Relaxed structures from a DFT study of In on Ga's site at the P core of the Lomer edge dislocation in GaP (F-43m)

They can include metastable forms and reference structures, such as a clean host or a free molecule. Learned potentials proposed many of the starting structures, and made any amorphous part.

The defect in the dipole's cell (Ga279InP280, charge -2), relaxed in r2SCAN:
560
Lattice="19.1433 -19.3605 -1.9294 19.1434 19.3605 1.9258 0 0 15.4207" pbc="T T T"
P 33.317 -4.856 -0.106
Ga 19.168 -17.285 -0.002
P 21.188 -15.913 -0.003
P 17.376 -15.841 -0.001
Ga 19.666 -11.76 -0.002
Ga 23.494 -11.811 -0.003
Ga 15.91 -11.669 -0.002
Ga 12.144 -11.512 -0.001
P 25.491 -10.473 -0.003
P 21.601 -10.382 -0.002
P 10.205 -10.256 -0.001
P 14.075 -10.261 -0.002
P 17.822 -10.333 -0.002
Ga 8.293 -6.415 -0.001
Ga 12.121 -6.415 -0.002
Ga 15.876 -6.309 -0.002
Ga 19.603 -6.218 -0.002
Ga 23.465 -6.208 -0.003
Ga 27.388 -6.155 -0.004
Ga 31.289 -6.181 -0.023
P 10.207 -5.162 -0.001
P 6.457 -5.023 -0.001
P 13.957 -5.024 -0.001
P 17.663 -4.84 -0.002
P 21.479 -4.828 -0.002
P 25.368 -4.779 -0.002
P 29.345 -4.707 -0.004
Ga 8.999 -1.19 -0.001
Ga 11.421 -1.191 -0.001
Ga 5.323 -0.789 -0.001
Ga 15.097 -0.791 -0.001
Ga 1.468 -0.706 -0.003
Ga 18.958 -0.711 -0.002
Ga 22.849 -0.666 -0.002
Ga 26.776 -0.584 -0.005
Ga 31.889 -0.568 -0.012
Ga 35.886 -0.625 -0.025
P 18.803 -18.623 1.935
Ga 17.597 -14.491 1.927
Ga 21.396 -14.548 1.926
P 23.407 -13.206 1.925
P 19.553 -13.122 1.926
P 15.836 -12.991 1.926
Ga 10.206 -8.966 1.926
Ga 14.069 -8.969 1.926
Ga 17.828 -8.994 1.926
Ga 21.609 -8.992 1.926
Ga 25.486 -9.041 1.925
P 8.271 -7.704 1.927
P 12.141 -7.705 1.926
P 15.948 -7.624 1.926
P 19.695 -7.589 1.926
P 23.54 -7.615 1.925
P 27.412 -7.591 1.925
Ga 10.211 -3.883 1.926
Ga 6.581 -3.715 1.927
Ga 13.842 -3.716 1.926
Ga 17.474 -3.481 1.926
Ga 21.298 -3.449 1.925
Ga 25.234 -3.373 1.926
Ga 29.306 -3.254 1.925
In 33.465 -3.342 1.923
P 8.456 -2.429 1.926
P 11.966 -2.43 1.927
P 4.926 -2.127 1.927
P 15.502 -2.13 1.926
P 19.292 -2.063 1.926
P 23.153 -2.034 1.926
P 27.144 -1.927 1.925
P 35.663 -1.946 1.924
P 31.39 -1.848 1.925
Ga 7.859 1.829 1.927
Ga 12.559 1.827 1.927
Ga 3.885 2.016 1.928
Ga 16.534 2.012 1.926
Ga 20.397 2.061 1.926
Ga 24.155 2.128 1.925
Ga 34.545 2.128 1.925
Ga 27.694 2.563 1.926
Ga 30.997 2.561 1.923
P 10.208 2.975 1.927
P 5.99 3.327 1.927
P 14.427 3.325 1.926
P 18.377 3.439 1.927
P 22.18 3.517 1.925
P 25.753 3.772 1.925
P 32.942 3.768 1.924
P 29.347 4.114 1.925
Ga 8.268 7.402 1.927
Ga 12.144 7.402 1.926
Ga 16.065 7.545 1.927
Ga 19.891 7.599 1.926
Ga 23.645 7.692 1.926
Ga 27.41 7.849 1.925
P 10.205 8.861 1.926
P 14.066 8.883 1.927
P 17.956 8.976 1.926
P 21.733 9.029 1.926
P 25.479 9.1 1.925
Ga 16.099 13.128 1.907
Ga 19.952 13.144 1.926
Ga 23.681 13.053 1.925
P 18.074 14.535 1.928
P 21.894 14.522 1.926
Ga 19.171 -17.283 3.861
P 21.188 -15.912 3.856
P 17.375 -15.841 3.855
Ga 19.665 -11.76 3.854
Ga 23.493 -11.811 3.853
Ga 15.909 -11.669 3.853
Ga 12.144 -11.512 3.854
P 25.491 -10.473 3.852
P 21.601 -10.382 3.854
P 10.206 -10.255 3.854
P 14.075 -10.261 3.854
P 17.822 -10.333 3.853
Ga 8.293 -6.414 3.854
Ga 12.121 -6.415 3.854
Ga 15.876 -6.308 3.854
Ga 19.603 -6.218 3.853
Ga 23.466 -6.208 3.853
Ga 27.388 -6.154 3.854
Ga 31.289 -6.18 3.873
P 10.207 -5.162 3.854
P 6.457 -5.023 3.854
P 13.957 -5.024 3.854
P 17.663 -4.84 3.853
P 21.479 -4.827 3.853
P 25.368 -4.779 3.854
P 29.345 -4.706 3.854
Ga 8.999 -1.19 3.854
Ga 11.421 -1.191 3.855
Ga 5.324 -0.789 3.856
Ga 15.097 -0.791 3.854
Ga 1.468 -0.706 3.858
Ga 18.957 -0.711 3.853
Ga 22.849 -0.666 3.854
Ga 26.775 -0.584 3.854
Ga 31.889 -0.567 3.862
Ga 35.885 -0.625 3.873
P 7.427 0.513 3.855
P 12.992 0.511 3.854
P 3.522 0.67 3.856
P 16.9 0.666 3.853
P 20.779 0.715 3.854
P 24.65 0.809 3.854
P 34.048 0.807 3.852
P 28.226 1.293 3.856
P 30.457 1.308 3.863
Ga 10.207 4.442 3.854
Ga 6.151 4.71 3.855
Ga 14.264 4.708 3.854
Ga 18.164 4.805 3.854
Ga 21.96 4.867 3.853
Ga 25.654 5.089 3.854
Ga 33.042 5.088 3.851
Ga 29.348 5.355 3.853
P 8.248 5.957 3.855
P 12.166 5.956 3.854
P 16.153 6.15 3.854
P 20.004 6.236 3.853
P 23.717 6.371 3.853
P 27.416 6.569 3.853
P 31.28 6.568 3.852
Ga 10.205 10.309 3.854
Ga 14.068 10.316 3.855
Ga 17.947 10.366 3.853
Ga 21.727 10.368 3.853
Ga 25.486 10.393 3.853
P 16.014 11.744 3.854
P 23.607 11.738 3.853
P 12.14 11.766 3.855
P 19.859 11.773 3.853
Ga 18.295 15.917 3.854
Ga 22.101 15.881 3.853
P 20.292 17.303 3.853
P 33.317 -4.855 3.954
P 18.779 -18.641 5.78
Ga 17.595 -14.491 5.782
Ga 21.396 -14.548 5.783
P 23.406 -13.205 5.781
P 19.552 -13.122 5.782
P 15.836 -12.989 5.782
Ga 10.206 -8.965 5.782
Ga 14.069 -8.968 5.781
Ga 17.828 -8.993 5.781
Ga 21.608 -8.992 5.781
Ga 25.486 -9.042 5.78
P 8.271 -7.704 5.782
P 12.141 -7.704 5.781
P 15.948 -7.624 5.781
P 19.695 -7.588 5.781
P 23.54 -7.615 5.781
P 27.411 -7.593 5.781
Ga 10.207 -3.882 5.782
Ga 6.573 -3.714 5.782
Ga 13.841 -3.716 5.782
Ga 17.475 -3.481 5.781
Ga 21.303 -3.449 5.78
Ga 25.248 -3.373 5.781
Ga 33.449 -3.377 5.809
Ga 29.348 -3.261 5.781
P 8.451 -2.429 5.781
P 11.964 -2.431 5.782
P 4.913 -2.128 5.782
P 15.501 -2.13 5.781
P 19.294 -2.064 5.781
P 23.16 -2.034 5.781
P 35.542 -2.029 5.777
P 27.169 -1.929 5.78
P 31.528 -1.931 5.781
Ga 7.859 1.829 5.783
Ga 12.559 1.827 5.782
Ga 3.884 2.015 5.785
Ga 16.534 2.012 5.781
Ga 20.397 2.061 5.782
Ga 24.153 2.128 5.781
Ga 34.542 2.129 5.778
Ga 27.692 2.562 5.784
Ga 30.995 2.572 5.787
P 10.208 2.975 5.782
P 5.99 3.326 5.783
P 14.427 3.325 5.781
P 18.377 3.439 5.782
P 22.179 3.517 5.781
P 25.751 3.771 5.782
P 32.943 3.772 5.781
P 29.341 4.117 5.785
Ga 8.268 7.402 5.782
Ga 12.144 7.402 5.782
Ga 16.065 7.545 5.782
Ga 19.892 7.598 5.78
Ga 23.645 7.692 5.781
Ga 27.41 7.85 5.78
P 10.205 8.861 5.783
P 14.066 8.883 5.782
P 17.956 8.976 5.781
P 21.733 9.029 5.781
P 25.479 9.101 5.78
Ga 16.098 13.128 5.801
Ga 19.952 13.144 5.781
Ga 23.68 13.053 5.781
P 18.074 14.535 5.78
P 21.894 14.522 5.78
Ga 19.16 -17.296 7.708
P 21.181 -15.918 7.708
P 17.374 -15.843 7.709
Ga 19.665 -11.759 7.709
Ga 23.494 -11.81 7.708
Ga 15.91 -11.667 7.709
Ga 12.144 -11.51 7.709
P 25.491 -10.474 7.708
P 21.601 -10.381 7.709
P 10.205 -10.254 7.709
P 14.076 -10.259 7.709
P 17.822 -10.331 7.709
Ga 8.292 -6.414 7.71
Ga 12.12 -6.414 7.709
Ga 15.876 -6.308 7.709
Ga 19.604 -6.218 7.708
Ga 23.467 -6.207 7.708
Ga 27.39 -6.155 7.708
Ga 31.307 -6.159 7.711
P 10.206 -5.161 7.709
P 6.456 -5.023 7.71
P 13.957 -5.024 7.709
P 17.664 -4.84 7.709
P 21.481 -4.827 7.708
P 25.371 -4.779 7.709
P 33.329 -4.784 7.724
P 29.35 -4.707 7.709
Ga 8.996 -1.19 7.709
Ga 11.419 -1.191 7.709
Ga 5.317 -0.79 7.71
Ga 15.097 -0.791 7.709
Ga 1.456 -0.709 7.71
Ga 18.958 -0.712 7.708
Ga 22.851 -0.667 7.709
Ga 35.851 -0.664 7.706
Ga 26.78 -0.587 7.708
Ga 31.918 -0.584 7.707
P 7.423 0.511 7.709
P 12.992 0.51 7.709
P 3.514 0.667 7.71
P 16.9 0.665 7.708
P 20.781 0.714 7.709
P 24.653 0.806 7.707
P 34.047 0.808 7.706
P 28.229 1.287 7.71
P 30.463 1.286 7.707
Ga 10.207 4.441 7.71
Ga 6.15 4.71 7.71
Ga 14.264 4.707 7.709
Ga 18.164 4.805 7.709
Ga 21.96 4.867 7.708
Ga 25.654 5.09 7.709
Ga 33.042 5.09 7.709
Ga 29.346 5.359 7.711
P 8.247 5.956 7.71
P 12.166 5.955 7.709
P 16.153 6.149 7.709
P 20.004 6.236 7.708
P 23.717 6.371 7.709
P 27.414 6.572 7.709
P 31.28 6.569 7.708
Ga 10.199 10.3 7.717
Ga 14.069 10.31 7.713
Ga 17.955 10.355 7.715
Ga 21.728 10.368 7.708
Ga 25.487 10.393 7.708
P 12.133 11.748 7.723
P 16.025 11.726 7.723
P 23.608 11.738 7.708
P 19.86 11.772 7.709
Ga 18.254 15.913 7.709
Ga 22.082 15.881 7.708
P 20.264 17.299 7.708
P 18.779 -18.641 9.636
Ga 17.595 -14.491 9.636
Ga 21.396 -14.548 9.633
P 23.406 -13.206 9.634
P 19.552 -13.123 9.636
P 15.836 -12.99 9.635
Ga 10.206 -8.965 9.637
Ga 14.069 -8.968 9.637
Ga 17.828 -8.993 9.636
Ga 21.609 -8.992 9.636
Ga 25.487 -9.042 9.635
P 8.271 -7.704 9.637
P 12.141 -7.704 9.637
P 15.949 -7.624 9.637
P 19.696 -7.588 9.636
P 23.541 -7.614 9.636
P 27.412 -7.592 9.635
Ga 10.206 -3.882 9.637
Ga 6.573 -3.714 9.637
Ga 13.841 -3.715 9.637
Ga 17.475 -3.481 9.636
Ga 21.303 -3.449 9.636
Ga 25.249 -3.373 9.636
Ga 33.451 -3.372 9.634
Ga 29.35 -3.259 9.635
P 8.45 -2.429 9.637
P 11.963 -2.431 9.637
P 4.912 -2.129 9.638
P 15.501 -2.13 9.636
P 19.295 -2.064 9.636
P 23.161 -2.035 9.637
P 35.54 -2.032 9.634
P 27.17 -1.929 9.635
P 31.53 -1.928 9.635
Ga 7.856 1.828 9.637
Ga 12.559 1.826 9.636
Ga 3.88 2.014 9.638
Ga 16.535 2.011 9.636
Ga 20.398 2.06 9.636
Ga 24.157 2.126 9.635
Ga 34.542 2.127 9.635
Ga 27.696 2.56 9.637
Ga 30.998 2.558 9.633
P 10.207 2.973 9.637
P 5.987 3.325 9.637
P 14.427 3.323 9.636
P 18.378 3.438 9.636
P 22.182 3.515 9.635
P 25.755 3.77 9.636
P 32.941 3.768 9.634
P 29.348 4.111 9.635
Ga 8.266 7.399 9.639
Ga 12.144 7.399 9.638
Ga 16.065 7.542 9.638
Ga 19.894 7.595 9.638
Ga 23.645 7.693 9.636
Ga 27.408 7.853 9.635
P 10.203 8.856 9.641
P 14.067 8.879 9.64
P 17.959 8.969 9.64
P 21.733 9.029 9.636
P 25.477 9.103 9.636
Ga 16.092 13.149 9.639
Ga 19.953 13.143 9.636
Ga 23.68 13.054 9.636
P 18.076 14.534 9.636
P 21.892 14.522 9.636
P 33.329 -4.784 11.544
Ga 19.171 -17.283 11.555
P 21.188 -15.912 11.56
P 17.376 -15.842 11.563
Ga 19.665 -11.76 11.563
Ga 23.493 -11.811 11.562
Ga 15.909 -11.669 11.564
Ga 12.144 -11.512 11.564
P 25.49 -10.475 11.562
P 21.601 -10.382 11.563
P 10.206 -10.256 11.564
P 14.076 -10.261 11.564
P 17.822 -10.333 11.564
Ga 8.292 -6.414 11.565
Ga 12.12 -6.414 11.564
Ga 15.876 -6.308 11.564
Ga 19.604 -6.218 11.564
Ga 23.467 -6.207 11.563
Ga 27.39 -6.155 11.563
Ga 31.306 -6.159 11.559
P 10.206 -5.161 11.565
P 6.456 -5.023 11.565
P 13.957 -5.024 11.564
P 17.663 -4.84 11.564
P 21.481 -4.827 11.563
P 25.371 -4.779 11.564
P 29.35 -4.706 11.562
Ga 8.996 -1.19 11.564
Ga 11.419 -1.191 11.565
Ga 5.317 -0.79 11.565
Ga 15.097 -0.791 11.564
Ga 1.456 -0.709 11.566
Ga 18.958 -0.712 11.564
Ga 22.851 -0.667 11.564
Ga 35.851 -0.664 11.562
Ga 26.779 -0.587 11.562
Ga 31.917 -0.584 11.563
P 7.423 0.511 11.565
P 12.992 0.51 11.564
P 3.514 0.667 11.566
P 16.9 0.666 11.563
P 20.781 0.714 11.564
P 24.653 0.807 11.563
P 34.047 0.808 11.563
P 28.229 1.287 11.564
P 30.463 1.286 11.56
Ga 10.207 4.439 11.564
Ga 6.149 4.708 11.565
Ga 14.265 4.705 11.564
Ga 18.165 4.803 11.564
Ga 21.962 4.864 11.563
Ga 25.655 5.089 11.562
Ga 33.042 5.089 11.56
Ga 29.346 5.359 11.559
P 8.245 5.952 11.565
P 12.166 5.953 11.564
P 16.154 6.146 11.565
P 20.007 6.231 11.563
P 23.718 6.37 11.563
P 27.415 6.572 11.561
P 31.28 6.569 11.561
Ga 10.204 10.307 11.565
Ga 14.07 10.314 11.565
Ga 17.95 10.363 11.564
Ga 21.728 10.368 11.564
Ga 25.486 10.394 11.564
P 16.018 11.74 11.564
P 23.607 11.738 11.564
P 12.142 11.763 11.565
P 19.86 11.772 11.564
Ga 18.253 15.912 11.564
Ga 22.081 15.881 11.564
P 20.262 17.299 11.564
P 18.803 -18.623 13.481
Ga 17.596 -14.492 13.491
Ga 21.396 -14.548 13.49
P 23.407 -13.206 13.49
P 19.553 -13.123 13.491
P 15.836 -12.991 13.491
Ga 10.206 -8.966 13.492
Ga 14.069 -8.969 13.492
Ga 17.828 -8.994 13.491
Ga 21.608 -8.993 13.491
Ga 25.485 -9.042 13.489
P 8.271 -7.704 13.492
P 12.141 -7.705 13.492
P 15.948 -7.624 13.491
P 19.695 -7.589 13.491
P 23.54 -7.615 13.49
P 27.411 -7.593 13.489
Ga 10.207 -3.882 13.492
Ga 6.573 -3.714 13.492
Ga 13.842 -3.715 13.492
Ga 17.475 -3.481 13.491
Ga 21.303 -3.449 13.491
Ga 25.248 -3.373 13.492
Ga 33.448 -3.378 13.46
Ga 29.348 -3.261 13.489
P 8.451 -2.429 13.492
P 11.964 -2.431 13.492
P 4.913 -2.128 13.493
P 15.502 -2.13 13.492
P 19.294 -2.064 13.491
P 23.16 -2.034 13.492
P 35.542 -2.029 13.491
P 27.168 -1.929 13.49
P 31.528 -1.931 13.489
Ga 7.858 1.829 13.492
Ga 12.559 1.827 13.492
Ga 3.884 2.015 13.492
Ga 16.534 2.011 13.491
Ga 20.397 2.061 13.492
Ga 24.153 2.128 13.49
Ga 34.542 2.129 13.491
Ga 27.693 2.561 13.489
Ga 30.996 2.571 13.48
P 10.208 2.974 13.492
P 5.989 3.326 13.493
P 14.427 3.324 13.492
P 18.378 3.438 13.493
P 22.18 3.517 13.491
P 25.752 3.771 13.49
P 32.943 3.772 13.488
P 29.341 4.117 13.485
Ga 8.266 7.399 13.49
Ga 12.144 7.399 13.491
Ga 16.066 7.542 13.491
Ga 19.895 7.594 13.489
Ga 23.646 7.692 13.491
Ga 27.41 7.849 13.49
P 10.203 8.855 13.488
P 14.067 8.879 13.49
P 17.96 8.969 13.487
P 21.734 9.028 13.491
P 25.479 9.101 13.491
Ga 16.091 13.15 13.489
Ga 19.953 13.143 13.492
Ga 23.68 13.054 13.491
P 18.076 14.534 13.492
P 21.892 14.522 13.491
P 7.427 0.512 15.42
P 12.993 0.51 15.42
P 3.522 0.67 15.42
P 16.9 0.666 15.419
P 20.78 0.715 15.419
P 24.651 0.809 15.417
P 34.048 0.807 15.418
P 28.226 1.292 15.418
P 30.457 1.308 15.405
Ga 10.207 4.441 15.42
Ga 6.151 4.709 15.42
Ga 14.264 4.707 15.419
Ga 18.165 4.805 15.42
Ga 21.96 4.867 15.419
Ga 25.654 5.089 15.418
Ga 33.042 5.087 15.418
Ga 29.348 5.355 15.417
P 8.247 5.956 15.42
P 12.166 5.955 15.42
P 16.153 6.149 15.42
P 20.004 6.236 15.419
P 23.717 6.371 15.419
P 27.416 6.569 15.418
P 31.28 6.568 15.417
Ga 10.199 10.299 15.413
Ga 14.069 10.31 15.417
Ga 17.955 10.355 15.412
Ga 21.729 10.368 15.419
Ga 25.487 10.392 15.418
P 12.133 11.748 15.406
P 16.025 11.725 15.406
P 23.608 11.737 15.418
P 19.861 11.771 15.419
Ga 18.254 15.914 15.42
Ga 22.082 15.881 15.419
P 20.264 17.299 15.42
